Calculated properties

Cl elimination from adsorbed SiCl₄ to adsorbed SiCl₃ on Si-terminated TaSi₂(10-12) already carrying 7.9 Cl/nm², 1.53 nm² cell
functional: optB88-vdW//rev-vdW-DF2
remark: the same calculation in rev-vdW-DF2 missed its lab check on clean surfaces' barriers; the layer has a lower arrangement that the search missed; the barrier may be too high, as the path starts above the reactants' lowest state; the surface itself rearranges; counts from the reactant's rearranged layer; the top may be too high, as its layer is in a higher form than the reactant's; may include a further rebuilding of the surface; DFT didn't follow the whole path
apparent activation energy relative to the gas-phase reactant: 1.67 eV
transition-state energy relative to that on the clean surface, both referenced to the gas phase: 1.65 eV

interstitial-type N defect near the boundary of non-crystalline Al₂O₃ on non-crystalline InGa₃Zn₂O₈, 0.7 Å into the amorphous InGa3Zn2O8 from interface 2, bonded to 1 In + 2 O at charge +3, bonded to 1 Ga + 1 O + 2 Zn at charge -1, Fermi level at the VBM of amorphous InGa3Zn2O8, against N2 molecules
functional: HSE06
remark: one site in one model; includes a wider rearrangement of the stack; not checked against measurements
ΔEf, charge state +2: -1.46 eV
ΔEf, charge state +1: 0.74 eV

AlH(CH₃)₂Cl_ads + Cu_ads → AlH(CH₃)Cl_ads + Cu(CH₃)_ads on the θ-CuAl₂(101) surface terminated by both Al and Cu
functional: optB88-vdW//rev-vdW-DF2
remark: the same calculation in rev-vdW-DF2 missed its lab check; a bond is so stretched that an adsorbate may be little more than its pieces; the saddle is only one stage's, and another may be higher; the barrier may be far too high, as the path may not begin at the reactant's lowest pose; DFT didn't follow the whole path
E_act vs. separately adsorbed reactants: 0.86 eV

amorphous In-Zn oxide (In:Zn = 1:3), metal with a share of the trapped electrons at interstitial H (charge -1; with two electrons trapped on metals)
functional: LAK ΔSCF on r2SCAN geometries
remark: not checked against measurements; a learned potential made the glass; without the cell's charged background, about 0.2 eV higher per unit of positive charge; most sites may ionize in a larger cell; some sites include a lasting rearrangement of the glass; most sites are probably less stable than at charge +1
Zn 2p XPS binding-energy shift from the element's average in the defect-free film (mean over 20 Zn-occupied sites): -0.19 eV
Zn 2p BE shift vs. the defect-free film's Zn mean (lowest of 20 Zn sites): -0.75 eV
Zn 2p core-level binding energy shift relative to the Zn average in the defect-free film (maximum over 20 sites where the atom is Zn): 0.38 eV

wurtzite gallium nitride in #186, Be–As defect pair (Be_Ga–As_N), charge +1, Cs symmetry, local vibrational mode: the 3rd highest of 7, mostly of atoms other than the defect's Be, in a phonon gap
functional: PBEsol at r2SCAN's lattice
remark: its lab check passed, but had no case like this; the structure may be metastable in r2SCAN; the structure changed as it relaxed
mode frequency (harmonic): 502 1/cm

reaction Rh(C2H4)2(acac)* → Rh(C2H4)2* + acac* on Rh(211) precovered with 7.9 O per nm², 1.78 nm² cell, acac: acetylacetonate
functional: optB88-vdW//rev-vdW-DF2
remark: the same calculation in rev-vdW-DF2 missed its lab check on clean surfaces' barriers; the barrier may be too high, as the path starts above the reactants' lowest state; the saddle has no imaginary mode on a rigid slab; the layer rearranges into a higher form than its reference, and a lower one may exist; DFT didn't follow the whole path; it binds differently on the clean surface
transition-state energy relative to that on the clean surface, both referenced to the gas phase: 1.98 eV

Lu-substituted polar orthorhombic HfO₂ with Lu on 6.25% of cation sites and 1.56% of the O sites vacant to compensate it, clamped to the polar phase's (001) plane at 0% biaxial strain, in its own lowest orientation, one quasi-random Hf30Lu2O63 cell
functional: HSE06 on r2SCAN+rVV10 geometries
remark: not checked against measurements
relative energy (polar Pca2_1 film = 0): 0.0 meV per formula unit

gaseous SeS2, name: selenium disulfide
functional: binary-encounter-Bethe (BEB) theory on Hartree-Fock orbitals with an ωB97M-V threshold
remark: this method missed its lab check; its ionization threshold is unsure; spin-contaminated
maximum total EI cross section: 10.9 Å²

pentatungsten trisilicide in #140, W5Si3-type structure, in shear on (010) along [001], other stresses relaxed
functional: r²SCAN
shear-induced dilatation at 1.4% shear strain: 0.0 %
shear-induced dilatation at 3.5% shear strain: 0.1 %
shear-induced dilatation at 7% shear strain: 0.3 %
shear-induced dilatation at 10.5% shear strain: 0.6 %
shear-induced dilatation at 14% shear strain: 1.0 %
shear-induced dilatation at 17.5% shear strain: 1.5 %

α-aluminum fluoride in #167, Mn interstitial (Mnᵢ)
functional: HSE06
remark: a lower state may be missing; less sure for a partly filled d or f shell; the carriers may be the host's own; a charge may not be stable; the host's gap may be too narrow; the guest may have taken a host atom's site; this method missed its lab check
(+3/+2) charge transition level above the VBM: 0.64 eV
(+3/+2) charge transition level below the CBM: 9.91 eV

vacant N site near the junction of Si₄O₅N₂ with the (001) surface of Si, 1.7 Å into the amorphous Si4O5N2 from interface 1, at a site bonded to 3 Si, Fermi level at the VBM of Si, against N2 molecules
functional: r²SCAN
remark: one site in one model; the carrier is trapped on other atoms nearby; its rebonding leaves an atom further out short of a bond; not checked against measurements
ΔEf, charge state 0: 4.38 eV

alpha-Ga2O3 in R-3c, Ce on Ga's site, with the pure elements as reservoirs
functional: rev-vdW-DF2 with HSE06 band edges
remark: not checked against measurements
formation energy (EF = Eg/2): -2.84 eV
most stable charge state with the Fermi level at midgap: 1 e

gas-phase insertion MoCp2Cl2 + SiH2 → Mo(SiH2Cl)Cp2Cl
functional: PW6B95-D3(BJ)//ωB97X-D3(BJ)
remark: the same calculation in ωB97M-V missed its lab check on activation energies; spin-contaminated
enthalpy of activation at 298 K (singlet pathway, from separated reactants): -51.4 kJ mol⁻¹

Si₀.₅Ge₀.₅(100)(2×1) with one F per dimer atom, etch step (*Ge)GeF3 + H(g) → *Ge• + GeHF3(g) (H• breaking the last Ge-Ge back bond; once the site has reacted with 2 F2), 1.22 nm² cell
functional: rev-vdW-DF2//r2SCAN+rVV10
remark: not checked against measurements; its electronic state is in doubt; one random arrangement of the alloy
reaction energy with products still adsorbed, relative to the separated reactants: -1.90 eV
energy to desorb the gaseous product: 0.51 eV

(0001)-oriented α-Al₂O₃ with its surface hydroxylated to 15.3 bridging OH per nm², N atom (in a molecule with no bond to the surface; bonded to 2 C and Mo; one of 2 alike) of intact adsorbed Mo(NtBu)2(NMe2)2, coverage 0.73 per nm²
functional: r2SCAN ΔSCF on r2SCAN+rVV10 geometries
remark: its lab check passed, but had no case like this
N 1s BE (vs. E_vac of the adsorbate-free surface, one-point calibration to experiment): 402.40 eV

zirconium silicate in #141, P–N defect pair (P_Si–N_O), charge -1, spin 1/2, about C1 symmetry, nucleus: P with 3 O at 1.55 to 1.57 Å and 1 N at 1.56 Å, part of the defect, 3.68 Å from the atom with the most spin
functional: r2SCAN on HSE06 geometries
remark: this charge is never the stable one; the isotropic part lacks core polarization
³¹P isotropic hyperfine interaction a_iso: 4.24 MHz
³¹P anisotropic hyperfine coupling constant b (A∥ = a + 2b): 2.54 MHz

baddeleyite (zirconia), Zr-site Ru (Ru_Zr), charge +2, spin 1, about C1 symmetry, nucleus: O with 1 Ru at 2.03 Å and 3 Zr at 2.23 to 2.40 Å, 2.03 Å from the atom with the most spin
functional: HSE06
remark: the ground state is unsure
¹⁷O isotropic hyperfine coupling constant: -5.34 MHz
¹⁷O anisotropic hfi parameter (A∥ − a)/2: 5.32 MHz
¹⁷O quadrupolar coupling constant CQ: -6.09 MHz
EFG asymmetry parameter η: 0.34
Voronoi atomic spin population ρ: 0.079 electrons
l = 0 projected spin population in the atom's PAW sphere: 0.002 electrons

a-HfO₂ on a-InGaZn₄O₇, Zn atom (bonded to 2 O at 1.95 to 1.97 Å and 1 Ga at 2.40 Å; 1.6 Å from the defect's centre; 0.6 Å into the amorphous InGaZn4O7 from the interface) at an O vacancy (charge 0; 2.0 Å into the amorphous InGaZn4O7 from the interface) in a stack
functional: r2SCAN ΔSCF on HSE06 geometries
remark: atoms' shifts narrowly missed their lab check; one small model of the interface; includes a wider rearrangement of the stack; atoms move off their sites
Zn 2p core-level shift relative to the same atom in the defect-free structure: 0.27 eV

substrate-free HfO₂ film 6 cation layers thick, cut parallel to the (111) plane of the monoclinic P21/c crystal, bare, doped with 1 Si for Hf per 49 Å² cell, dopants in the outermost cation layer
functional: r2SCAN+rVV10
remark: not checked against measurements
average effective coordination number of Si: 3.9
average Si–ligand distance in the first coordination shell: 1.645 Å
mean QTAIM charge of Si: 3.19 e
mean Δ(bond vector) far from dopants: 0.02 Å

[Zr(OH)₂(H₂O)₆]²⁺ + C₉H₇NO = [Zr(C₉H₆NO)(OH)(H₂O)₄]²⁺ + 3 H₂O (aqueous), ligand, in any protonation state: 8-hydroxyquinolinate
functional: ωB97M-V/SMD//B3LYP-D4 with no outer waters
remark: not checked against measurements, and ωB97M-V/SMD's mean absolute error on binding constants is 9.3 log units
decadic logarithm of Keq at 25 °C: 7.5
standard molar Gibbs energy of reaction at 25 °C: -42.6 kJ mol⁻¹

hydrogen-terminated silicon (110) surface with a single hydrogen atom on every outermost silicon atom, ordered monolayer of the alkyne C14H26 (Si-H* + R-C≡CH → Si-CH=CHR*, R = dodecyl), 3.19 molecules per nm², 2 per cell
functional: rev-vdW-DF2
remark: this kind of calculation missed its lab check; such changes were mostly too negative
coating-induced work function change Δφ from the vacuum level shift under flat-band conditions: -0.76 eV

OH/H-terminated Ge(100)-(2×1) (one of each per dimer, all OH on the same side of the dimer row), Si atom (in SiH2; bonded to 2 H, and to O and Ge of the surface) of reacted Si2H6 (split into H3OSi (with OH from the slab, on Ge) and H4Si (with no bond to the surface)), coverage 0.78 per nm²
functional: PBEsol ΔSCF on r2SCAN+rVV10 geometries
remark: its lab check passed, but had no case like this; other products may be lower
Si 2p3/2 BE (vs. E_vac of the adsorbate-free surface, one-point calibration to experiment): 105.54 eV

SiMe3(NHSiMe3) adsorbed on bare GaAs(110), coverage 0.74 per nm², intact
functional: r2SCAN+rVV10
remark: this method missed its lab check
electronic adsorption energy ΔE_ads, exothermic negative: -0.88 eV

palladium silicide in #189, vacancy-assisted Hf migration, on Pd's site, paired with a vacancy of Pd
functional: r²SCAN
QTAIM charge of Hf in the ground-state configuration: 1.79 e
μ(Hf) in the lowest-energy state: 0 μB
ΔV_rel (ground state): -0.3 Å^3
shortest Hf-Pd distance in the lowest-energy state: 2.80 Å
shortest Hf-Si distance in the lowest-energy state: 2.81 Å

free monolayer of h-BN, one impact of a neutral 15 eV Ar atom, incident along the normal, aimed at a point 0.1 Å from the highest B atom, on a line that passes 0.10 Å from B at the top and 1.38 Å from N at the top, slab at 0 K, at the moment of the greatest force on the projectile
functional: RPBE on r2SCAN geometries
remark: not checked against measurements; one trajectory, not a mean
potential energy change ΔE_pot from the resting slab and far-off projectile: 9.10 eV

solid Re(Me)4O, molecular crystal, space group C2/c, 2 formula units per primitive cell
functional: rev-vdW-DF2
remark: this method missed its lab check on differences between like compounds; this functional's sublimation energies depend on the pseudopotentials
electronic sublimation energy (no vibrational corrections): 72.6 kJ mol⁻¹
heat of sublimation at 298 K: 66.6 kJ mol⁻¹
intermolecular cohesive energy (molecules fixed in their crystal conformation): 73.8 kJ mol⁻¹
ΔE_relax (isolated molecule, crystal geometry → optimized geometry): -1.2 kJ mol⁻¹

bare Cu(111), reaction Pt(MeCp)Me3 → Pt(MeCp)Me2* + Me* (dissociative adsorption), 0.88 nm² cell
functional: RPBE//r2SCAN+rVV10
remark: r2SCAN+rVV10 missed its lab check on barriers; a higher saddle may lie on the way; crowded by its periodic images; other bonds change too
activation energy for the back reaction: 1.21 eV

the reaction Co(Me-amd)* → Co* + Me-amd* on Co/Si-terminated CoSi2(110), Me-amd: N,N'-dimethylacetamidinate
functional: rev-vdW-DF2
remark: this method puts whole depositions too far uphill
reaction energy for separately adsorbed reactants and products: -0.48 eV

α-cristobalite SiO₂(101) with a surface fluorine density of 4.9 nm⁻², etch step (*O)2SiF2 + CF3(g) → (*O)SiF2(CF3) + *O• (CF3• breaking the Si-O back bond, from the Si side; once the site has reacted with 1 HF), 1.63 nm² cell
functional: HSE06-D3(BJ)//r2SCAN+rVV10
remark: this method missed its lab check on barriers; a lower path may exist; its electronic state is in doubt; semilocal DFT tends to lower or remove radicals' barriers
activation energy Ea with respect to the adsorbed reactant state: 2.78 eV
transition-state energy relative to the separated reactants: 2.65 eV
energy barrier for the reverse reaction: 0.38 eV
overall activation barrier ΔE‡ (largest uphill difference between any state and a subsequent one): 2.78 eV

amorphous gallium zinc oxide with an atomic Ga:Zn ratio of 1:5, O atom (bonded to 4 Zn at 1.91 to 2.07 Å), defect-free, quenched sample 4
functional: r²SCAN
remark: such values missed their lab check; a learned potential made the glass
¹⁷O quadrupole coupling C_Q (eQV_zz/h): -2.13 MHz
EFG asymmetry parameter η: 0.76

amorphous In-Zn oxide (In:Zn = 5:1), O atom (bonded to 1 In and 3 Zn; 3.11 Å from the defect) at an O vacancy (charge 0; the missing O was bonded to 2 In and 1 Zn; nearest metals In at 1.2 Å, In at 2.1 Å, Zn at 2.2 Å, Zn at 3.1 Å and In at 3.4 Å)
functional: LAK on r2SCAN geometries
remark: such values missed their lab check; a learned potential made the glass
¹⁷O quadrupole coupling C_Q (eQV_zz/h): -3.34 MHz

surface reaction NH₃_ads + O_ads → NH₂_ads + OH_ads on Al-terminated Ni₂Al₃(10-11)
functional: harmonic transition-state theory on r2SCAN+rVV10//rev-vdW-DF2
remark: the same calculation in rev-vdW-DF2 missed its lab check on barriers
common logarithm of the rate constant of the forward reaction in s⁻¹ per site, at 200 °C and unit coverages: 8.3
common logarithm of the rate constant of the forward reaction in s⁻¹ per site, at 300 °C and unit coverages: 8.9
common logarithm of the rate constant of the forward reaction in s⁻¹ per site, at 400 °C and unit coverages: 9.3
log10 of the site-normalized backward rate constant in s⁻¹ at unit coverages, 300 °C: 8.0